Compound; Space group; System; Method; Remark; Result
gas-phase dissociative electron attachment e⁻ + AlCl(SMe) → AlCl⁻ + SMe; -; -; r²SCAN-D4//ωB97X-D3(BJ); not checked against measurements; thermochemical reaction threshold ΔE(0 K) 1.71 eV
monoclinic hafnium(IV) oxide; -; Mn on the Hf site, charge 0, spin 3/2, about C1 symmetry, nucleus: Mn with 6 O at 1.84 to 2.16 Å, part of the defect and with the most spin; PBEsol on HSE06 geometries; "not checked against measurements; the sign means little, as η is near 1"; ⁵⁵Mn quadrupole coupling constant CQ 13.9 MHz
an O vacancy near the interface of amorphous HfO2 on amorphous InGaZn4O7; -; 0.2 Å into the amorphous HfO2 from interface 1; r2SCAN; "one site in one model; shallow levels aren't counted; the defect moves or rebonds away from this site; a lower structure may be missing"; most stable charge state over the full EF range of the a-InGaZn4O7 bandgap 2 e
cubic elemental rhodium; Fm-3m; freestanding 2.2-nm-thick (111)-oriented thin film, 10-monolayer film, J ∥ [1-21], 300 K; PBEsol on rescaled r²SCAN geometries; "not checked against measurements; functionals differ widely on its moments"; "width-normalized ballistic conductance 52.4 G₀/nm; ballistic conductance normalised to cross-sectional area 1.86 ×10¹⁵ S/m²; Sharvin conductance per unit area relative to the bulk value 0.801; conductivity ratio σ/σ_bulk assuming equal, constant relaxation times 0.660"
Al2Ti; Cmmm; 0.2 at.% excess Al, with the a axis shorter than b; PBEsol + dilute-defect thermodynamics; "the same calculation in r2SCAN missed its lab check on diffusion in compounds; may not be converged with the cell's size"; effective activation energy for diffusion along b via the Al antisite-vacancy pair at 300 °C (formation + migration) 3.03 eV
amorphous In-Ga oxide (In:Ga = 3:1); -; "In atom (bonded to 5 O; to 6 O without the defect; 2.50 Å from the defect) at an O vacancy holding one H (charge +1; as H on metal; the missing O was bonded to 3 In and 1 Ga; nearest metals In at 2.1 Å, In at 2.4 Å, In at 2.5 Å, Ga at 3.2 Å and Ga at 3.4 Å)"; LAK on r²SCAN geometries; "such values missed their lab check, which had only other elements; a learned potential made the glass; includes a lasting rearrangement of the glass; the sign means little, as η is near 1"; ¹¹⁵In quadrupolar coupling constant C_Q 286 MHz
ZrSiO4; I41/amd; P on Zr's site; HSE06; -; "nearest-neighbour P–O distance, charge state -3 1.79 angstrom; P dopant offset from the lattice site at q = -3 0.52 angstrom"
diamond cubic Si; Fd-3m; Al on Si's site next to Zn on Si's site, charge 0, spin 1/2, about Cs symmetry, nucleus: Al with 3 Si at 2.40 to 2.41 Å and 1 Zn at 2.88 Å, part of the defect, 4.02 Å from the atom with the most spin; DD-PBE0 on HSE06 geometries; "the cell is far too small for this state; the isotropic part lacks core polarization"; "a_iso(²⁷Al) -4.96 MHz; axial hyperfine coupling constant b of ²⁷Al with A∥ = a + 2b 2.41 MHz"
Ruddlesden-Popper phase Sr2TiO4; -; (001) film clamped to the lattice of SrVO3, space group I4/mmm, the ideal Ruddlesden-Popper cell's axes a ≤ b; LDA; not checked against measurements; "a 3.776 angstrom; b-axis lattice constant 3.776 angstrom; c 12.503 angstrom; Vf.u. 89.15 Å³; average cation–anion–cation bond angle between linked octahedra 180.0 degrees"
β-trisilicon tetranitride; -; Os on the Si site, spin magnetic moments of 2 and 1 μB in charge states -4 and -5, respectively, metastable in charge state -5; HISS; "one charge is never the lowest (negative U); the spin is unsure; an unsure charge correction; such barriers missed their lab check, and real ones can be far lower"; "electron capture barrier Eb (classical, CCD, initial charge state q = -4) 0.01 eV; electron capture barrier from Marcus theory (initial charge state -4) 0.01 eV"
gaseous ScBr; -; name: scandium monobromide; ωB97M-V//ωB97X-D3(BJ); a ground state's spin is unsure; "Sc 4s weight in the hole orbital created by vertical ionization 81 %; Sc 3d weight in the hole orbital created by vertical ionization 6 %; weight of the vertical-ionisation hole orbital outside the span of the occupied free-atom shells 10 %; root-mean-square (RMS) radius of the orbital from which the electron is removed in vertical ionization 2.0 angstrom"
dehydrated amorphous SiO2 with strained, exposed Si sites and 1.4 free OH/nm²; -; "F atom (bonded to Si of the surface; F-surface Si 1.58 Å) of reacted NF3 (split into FNO (with O from the slab, with no bond to the surface) and 2 × F (on Si)), surface coverage 0.69 nm⁻²"; r²SCAN+rVV10; "one small patch, and a learned potential made the glass; the surface is metastable, as it has a lower form; other products may be lower"; height above the topmost non-hydrogen atom of the adsorbate-free surface -1.2 angstrom
perovskite modification of KNbO3; -; P4mm phase, (001) film, biaxial strain of -3%; PBEsol; not checked against measurements; "energy cost of straining the stress-free cell 74.7 meV per formula unit; mean in-plane stress (positive for tension) -7.5 GPa"
surface reaction CH3O_ads → HCHO_ads + H_ads on NiAl(110), Al/Ni termination; -; -; harmonic transition-state theory on RPBE//rev-vdW-DF2; -; "log10 k_fwd (s⁻¹) at 200 °C -1.1; log10 k_fwd (s⁻¹) at 300 °C 1.2; log10 k_fwd (s⁻¹) at 400 °C 2.8; log10 of the reverse rate constant in s⁻¹ at 300 °C, per site at unit coverages 7.8"
β-gallium sesquioxide; C2/m; Ga vacancy, on Ga bonded to 4 O at 1.84 Å on average, magnetization 1 μB per cell at charge 0 and 2 μB per cell at charge -1, not the lowest-energy form at charge 0; HSE06; "one charge is never the lowest (negative U); may be a broken-symmetry spin state; such energies were too low in their lab check"; "vertical emission energy for radiative electron capture at charge state 0 1.55 eV; E_opt (vertical), electron photoionization to the conduction band from charge -1 4.07 eV"
H_fcc/Ru(0001) at θ_H = 1; -; "surface Ru atom (bonded to 2 H and 9 Ru; level with the adsorbate-free surface's top heavy atom; one of 2 alike) beside reacted hexafluorobutadiene (turned into C4HF6 (with H from the slab, on Ru)), surface coverage 0.99 nm⁻²"; r²SCAN+rVV10; other products may be lower; "minimum Ru–H bond length 1.88 angstrom; maximum bond distance r_max(Ru–H) 1.90 angstrom; shortest Ru–Ru bond 2.57 angstrom; d_max(Ru–Ru) 2.72 angstrom"
polar orthorhombic (Pca21) Hf0.5Zr0.5O2 with Zn on 9.38% of the cation sites and compensating vacancies on 4.69% of the O sites; -; stress-free, one quasi-random Zr15Hf14Zn3O61 cell, single domain, axis 1 the long one and 3 along the polarization as counted from fluorite; r²SCAN+rVV10; "not checked against measurements; linear only in small strains"; "piezoelectric strain coefficient d33 -1.6 pm/V; piezoelectric strain coefficient d31 2.0 pm/V; piezoelectric strain coefficient d32 -2.7 pm/V; piezoelectric strain coefficient d15 2.5 pm/V; piezoelectric strain coefficient d24 11.4 pm/V; d33,f of a substrate-clamped film along the c axis -2.10 pm/V"
F⁺ fragment ion production via e⁻ + HfF4(PH3) → HfF3(PH3) + F⁺ + 2e⁻ in the gas phase; -; -; B2GP-PLYP-D3(BJ)//ωB97X-D3(BJ); not checked against measurements; thermochemical reaction threshold ΔE(0 K) 24.37 eV
gaseous IF5; -; name: iodine pentafluoride; binary-encounter-Bethe (BEB) theory on Hartree-Fock orbitals with an ωB97M-V threshold; not checked against measurements; "total ionisation cross section σ_ion for 15 eV electrons 0.0877 Å²; total ionisation cross section σ_ion for 20 eV electrons 0.505 Å²; total ionisation cross section σ_ion for 30 eV electrons 2.78 Å²; total ionisation cross section σ_ion for 50 eV electrons 5.65 Å²; total ionisation cross section σ_ion for 70 eV electrons 7.00 Å²; total ionisation cross section σ_ion for 100 eV electrons 7.71 Å²"
gaseous N-methylmethanimine (MeNCH2); -; C atom (bonded to 3 H and N), isolated molecule; HSE06 ΔSCF on r²SCAN+rVV10 geometries; -; "vacuum-referenced C 1s core-level binding energy calibrated against one experimental peak 291.61 eV; ΔBE(C 1s) vs. gas-phase CH4 (reference C bonded to 4 H) 0.77 eV"
bare C54-TiSi2(001) slab; -; "reaction Ru(tmm)(CO)3 → Ru(tmm)(CO)2* + CO* (Ru(tmm)(CO)3 = tricarbonyl(trimethylenemethane)ruthenium) at a full inhibitor layer of 3-hexyne (bound by hexyne → C6H9* + H*; 2.6 per nm²), less one molecule per cell,, 1.57 nm² slab cell, gas phase at 10 Pa"; transition-state theory on optB88-vdW//r²SCAN+rVV10; "not checked against measurements; the slab has a lower form; with estimated vibrations"; base-10 logarithm of the per-site forward rate in s⁻¹ at 250 °C, assuming no reverse reaction 4.2
the reaction cyclo[CH2CH2CH2CH2CH2CH2]* → cyclo[CH2CH2CH2CH2CH2CH]* + H* on Mo(321); -; -; optB88-vdW//rev-vdW-DF2; the same calculation in rev-vdW-DF2 missed its lab check; "forward barrier Ea,fwd, referenced to the adsorbed reactant 0.70 eV; transition-state energy referenced to the vapor-phase reactant -0.06 eV"
sinoite (disilicon dinitride oxide); -; complex of F on the O site and F on the O site, charge state 0; r2SCAN; -; "atoms-in-molecules (AIM) charge of one silicon atom 1.4 Å from the defect's center 2.52 e; atoms-in-molecules (AIM) charge of one silicon atom 1.6 Å from the defect's center 2.17 e; atoms-in-molecules (AIM) charge of one nitrogen atom 2.3 Å from the defect's center -2.25 e; atoms-in-molecules (AIM) charge of one nitrogen atom 2.6 Å from the defect's center -2.28 e; atoms-in-molecules (AIM) charge of one nitrogen atom 2.7 Å from the defect's center -2.29 e; atoms-in-molecules (AIM) charge of one silicon atom 2.8 Å from the defect's center 3.08 e"
gaseous Sr(dmae)2; -; dmae: 2-dimethylaminoethoxo; PBE0-D3(BJ); -; "Sr-O bond length (central atom to ligand) 2.246 angstrom; Sr-N bond length (central atom to ligand) 2.700 angstrom; intrinsic atomic orbital (IAO) charge of the central Sr atom 1.84 e; atoms-in-molecules (AIM) charge of the central Sr atom 1.60 e"